Calculated properties

monoclinic TaEuK5P4 (space group Cc); hybrid DFT (HSE06); computed minimum direct band gap: 1.82 eV
PtRh3Te8 (space group C2/m); r2SCAN+rVV10; R at λ = 450 nm: 57 %; R at λ = 550 nm: 56 %; R at λ = 633 nm: 57 %; R at λ = 650 nm: 57 %
rhombohedral Rb2PaI6O18 (space group R-3); DFT (r2SCAN); Rb 4p electron count per atom (filled states): 6.0; occupied Rb 4p band center relative to the valence band maximum: -11.60 eV; Pa 6d electron count per atom (filled states): 1.3; occupied Pa 6d band center relative to the valence band maximum: -6.69 eV; Pa 5f electron count per atom (filled states): 1.8; occupied Pa 5f band center relative to the valence band maximum: -2.15 eV
C7H7BrN2S (space group P-1); r2SCAN+rVV10; Vzz at the S nucleus: 21.4 ×10²¹ V/m²; asymmetry parameter η of the S EFG tensor: 0.42; unsigned quadrupole coupling constant (QCC) of S: 35.9 MHz; highest-frequency S NQR line: 18.5 MHz; Vzz at the Br nucleus: 73.2 ×10²¹ V/m²; asymmetry parameter η of the Br EFG tensor: 0.08
tetragonal In3CuLa12 (space group P4/mmm); DFT (r2SCAN); net spin moment: 0.0 μ_B/atom
orthorhombic MoZrGe (space group Pnma); DFT (r2SCAN); enthalpy of formation: -0.6 eV/atom
monoclinic MgV2O10P2 (space group C2/m); r2SCAN+U; electron density-of-states effective mass: 16 m0; NC (300 K): 1.6e+21 per cm³; ΔE to next CB (same spin): 0.00 eV; valence-band hole effective mass: 8.9 m0; valence-band density-of-states effective mass: 12 m0; effective density of states in the valence band at 300 K: 1.1e+21 per cm³
monoclinic Ru2Mg3Y2 (space group C2/m); DFT (r2SCAN); density of states at the Fermi level: 0.63 per eV per atom